YPtSi (No. 62), Hf_{Y}, 1 in 8
functional: HSE
DOS within ~0.4 eV of EF: 0.295 states/eV per atom

ordered Sn0.5Ge0.25Si0.25 (No. 6), Bi_{Sn} (site 4 of 6), 1 in 12
functional: r²SCAN
DOS within ~0.4 eV of EF: 0.149 states/eV per atom

Hf3TaNb2C6 (No. 12)
functional: r2SCAN+SOC
DOS within ~0.4 eV of EF: 0.285 states/eV per atom

W (Pm-3n), Mo substituting for W (12-fold site), 1 in 32
functional: HSE
DOS within ~0.4 eV of EF: 0.271 states/eV per atom

PtNiSi (No. 129)
functional: r²SCAN
DOS within ~0.4 eV of EF: 0.163 states/eV per atom

Bi3TeSe3 (No. 11)
functional: GGA-PBEsol
DOS within ~0.4 eV of EF: 0.320 states/eV per atom

Ti2Pt9In (No. 123), neutral V_{Pt} (site 2 of 4), 24-atom cell
functional: v2-sregTM
DOS within ~0.4 eV of EF: 0.412 states/eV per atom

PtNiPb2O6 (R3), neutral O vacancy (site 2 of 2), 40-atom cell
functional: HSE
remark: not the ground state
DOS within ~0.4 eV of EF: 0.049 states/eV per atom
spin polarization near the Fermi level: -21.53 %
total magnetic moment per cell: 8 μB
largest local spin magnetic moment μ_spin: 1.735 μB